Simulation summary

* Pd (Im-3m): hybrid DFT (HSE06) calculated band gap 0.00 eV; vs lab value: Pd (phase not stated): band gap = 0 eV (a metal, no gap)
* InGaAl₂Sb₂As₂ (P2, #3), 1/1 SL: PET-OMAD-S (machine-learned potential) volume 21.6 Å³ per atom
* cubic W<sub>3</sub>Au (Pm-3n, cubic): PET-OMAD-S (machine-learned potential) formation energy 0.31 eV per atom
* epsilon-titanium monoxide: DFT-LDA calculated band gap 0.00 eV
* trigonal GeInBiSe (P3m1, trigonal): MACE-MPA-0+D3(BJ) (machine-learned potential) volume 30.1 Å³ per atom
* orthorhombic Ni<sub>2</sub>Pd<sub>2</sub>Au (Pmmm, orthorhombic), 1/1 superlattice: EAM (force field) shear modulus (Hill average) 41.06 GPa, Young's modulus (Hill average) 113.3 GPa, Poisson's ratio (Hill average) 0.380, longitudinal speed of sound in a polycrystal 4.105 km/s, transverse speed of sound in a polycrystal 1.807 km/s, elastic Debye temperature 252.4 K
* orthorhombic Zr<sub>3</sub>CuAuIn (Pmma, orthorhombic), 2/2 superlattice: BEEF-vdW density of states within about 0.4 eV of the Fermi level 0.955 states/eV per atom
* tetragonal Rb<sub>2</sub>MnBr<sub>2</sub>Cl<sub>2</sub> (I4/mmm, tetragonal), 1/1 superlattice: DFT (PBEsol) (remark: not the ground state; doubtful) electron effective mass 1.24 electron masses
* tetragonal LaLuV<sub>2</sub>O<sub>8</sub> (I-4m2, tetragonal), 1/1 superlattice: WC calculated band gap 2.92 eV
* tetragonal Mo<sub>2</sub>RhCo (I4/mmm, tetragonal): N12 density of states within about 0.4 eV of the Fermi level 0.750 states/eV per atom
* Na2SiO3 (Cmc21): hybrid DFT (HSE06) (remark: doubtful) hole mass (harmonic mean over directions) 3.100 m_e
* tetragonal FeCo<sub>2</sub>Ni<sub>2</sub> (P4/m, tetragonal), 1/1 superlattice: DFT (PBEsol) density of states within about 0.4 eV of the Fermi level 1.064 states/eV per atom, spin polarisation near the Fermi level -55.30 %, largest spin moment on one atom 2.654 μB